First-principles data

In the lab, the (110) surface of AlSb (F-43m) shows an electron affinity of 3.65 eV (single crystal, (110) face, photoelectric threshold minus gap). HSE06@PBE gives the (110) surface of AlSb (F-43m) (8.7 Å film) an electron affinity (EA) of 3.93 eV.
LDA predicts that a freestanding sheet of 1T-hafnium diselenide (2 layers) has an electron affinity (EA) of 5.31 eV.
rev-vdW-DF2 predicts that a freestanding sheet of hexagonal hafnium disulfide (HfS2) (P63/mmc) (4 layers) has an electron affinity (EA) of 6.16 eV.
PBE+D3(BJ) predicts that a freestanding sheet of monoclinic BiSb3Se2Te4 (Cm) (2 layers) has an electron affinity (EA) of 4.44 eV.
GGA-PBE gives the (11-20) surface of PbCdSSe (R3m) (6.0 Å film) an electron affinity (EA) of 3.50 eV.
GGA-PBE predicts that rhombohedral MgPbSSe (11-20) (R3m) (6.0 Å film) has an electron affinity (EA) of 3.56 eV.
GGA-PBE gives a neutral vacancy on the tellurium sublattice in a sheet of MoSTe (36-atom cell) (remark: doubtful) an electron affinity (EA) of 3.82 eV.
r²SCAN+D3(BJ) gives a (010) slab of orthorhombic aluminum niobate (AlNbO4) (Pbcn) (11.3 Å film) an electron affinity (EA) of 3.92 eV.
Experimentally, GaP (F-43m) has an electron affinity of 4 eV (300 K). GGA-PBEsol gives wurtzite gallium phosphide (11-20) (7.7 Å film) an electron affinity (EA) of 3.88 eV.
vdW-DF-cx predicts that a freestanding sheet of monoclinic ordered WS1.5Se0.5 (Pm) (1 layer) (remark: doubtful) has an electron affinity (EA) of 4.08 eV.
HSE predicts that the (110) surface of Ba2PtH6 (Cmce) (5.4 Å film) has an electron affinity (EA) of 1.36 eV.
WC predicts that a (010) slab of monoclinic sodium cuprate(III) (NaCuO2) (C2/m) (6.9 Å film) has an electron affinity (EA) of 3.67 eV.
HSEsol predicts that a (010)-oriented film of scandium indium aluminum nitride ScIn2AlN4 (about 8 Å thick (on the ordered crystal's own axes), with P for the outermost N) has an electron affinity (EA) of 4.13 eV.
r²SCAN gives the (100) surface of tetragonal LaVO4 (I41/amd) (3.8 Å film) an electron affinity (EA) of 3.33 eV.
LAK gives a (100) slab of orthorhombic lithium metagermanate (Li2GeO3) (Cmc21) (9.7 Å film) an electron affinity (EA) of 1.94 eV.
r²SCAN+rVV10 gives orthorhombic ordered Mg0.5Zn0.5O (010) (Pmc21) (16.8 Å film) an electron affinity (EA) of 3.06 eV.